harmonic transition-state theory on rev-vdW-DF2 gives the reaction N2H4* → 2 NH2* on Rh(111) precovered with 11.9 F per nm² (1.01 nm² cell) (remark: this method missed its lab check on clean surfaces' barriers; any barrier to entering the layer is left out) a log10 of the reactive sticking coefficient at 300 °C, neglecting site blocking by the layer of 0.0. harmonic transition-state theory on RPBE//rev-vdW-DF2 predicts that HCHO* → CH$_{2}$* + O* on Mo(110) precovered with 6.2 Br/nm² (surface cell area 1.12 nm²) (remark: any barrier to entering the layer is left out) has a log10 of the reactive sticking coefficient at 300 °C, neglecting site blocking by the layer of -1.0. harmonic transition-state theory on optB88-vdW//rev-vdW-DF2 predicts that the reaction CH$_{3}$OH* → CH$_{2}$OH* + H* on Ru(0001) precovered with 1.3 COD per nm² (1.59 nm² cell, cod: 1,5-cyclooctadiene) (remark: the same calculation in rev-vdW-DF2 missed its lab check on clean surfaces' barriers; any barrier to entering the layer is left out) has a log10 of the reactive sticking coefficient at 300 °C, neglecting site blocking by the layer of -5.6. harmonic transition-state theory on RPBE//rev-vdW-DF2 gives the reaction Ir(CH2CHCH2)3* → Ir(CH2CHCH2)2* + CH2CHCH2* on Ir(211) precovered with 7.7 CO per nm² (1.82 nm² cell) (remark: any barrier to entering the layer is left out; may be too fast, as any rise to the separated fragments isn't counted) a log10 of the reactive sticking coefficient at 300 °C, neglecting site blocking by the layer of -26.6.